Q: What does DFT-HSE06 give for Yb2Ni4AsP3 (Amm2)?
A: The density of states N(E) averaged over approximately EF ± 0.4 eV is 0.347 states/eV per atom and the formation energy referenced to the I4/mmm phases of YbNi2P2 and YbNi2As2 is 4.351 meV atom⁻¹.

Task: estimate the BLYP result for a C dopant on a N site (site 1 of 8) in tetragonal ordered Zr0.5Ti0.5N (P4mm, No. 99) (6.25% C).
Answer: density of states N(E) averaged over approximately EF ± 0.4 eV 0.411 states/eV per atom

Task: estimate the DFT (LDA) result for Al13Ge2P10Sb5 (P1) (middle pair).
Answer: theoretical largest energy gap near the Fermi level 0.303 eV and theoretical energy gap between occupied and unoccupied states 0.109 eV

Q: What does DFT-r2SCAN give for the (100) surface of tetragonal Co3Fe (I4/mmm, No. 139) (3.5 Å film)?
A: The net magnetic moment μ is 2.20 μB/atom.

Q: What does DFT-r2SCAN give for a neutral La-on-Ru antisite defect in tetragonal RuLaCa2Sr (P4/mmm, No. 123) (30-atom cell)?
A: The average displacement of first-nearest-neighbor atoms away from the defect site is 0.228 Å and the max. displacement of host atoms is 0.319 Å.

Task: estimate the DFT-PBEsol result for the (010) surface of In5Ge (Cmmm) (8.2 Å film).
Answer: density of states N(E) averaged over approximately EF ± 0.2 eV 0.474 states/eV per atom

Task: estimate the mBEEF result for tetragonal Al3Ir2Mn (P4/mmm, No. 123).
Answer: net magnetic moment μ 0.46 μB/atom

Task: estimate the DFT-PBEsol result for the (101) surface of tetragonal NiZr4P (P4/mcc, No. 124) (6.1 Å film).
Answer: workfunction 3.50 eV